{"compound": "monoclinic ordered In₁.₅Al₀.₅NAs", "space_group": "No. 5", "method": "LDA", "near-Fermi-level density of states (DOS, window half-width ≈ 0.2 eV) [states/eV per atom]": 0.037}
{"compound": "monoclinic HfGe₂Si₃N₈", "space_group": "No. 6", "method": "PBEsol", "softest optical mode frequency at q = 0 (negative if unstable) [cm⁻¹]": 43.06, "mean electronic dielectric constant ε_∞": 5.190}
{"compound": "rhombohedral NiAg", "space_group": "No. 166", "system": "uniaxially strained by +0.5% along [0001]", "method": "PBEsol", "remark": "without LO-TO splitting", "highest Γ-point phonon frequency [cm⁻¹]": 245}
{"compound": "trigonal Ge₂VBiS₅", "space_group": "No. 156", "method": "LDA+U", "net magnetic moment μ [μB/atom]": 0.2}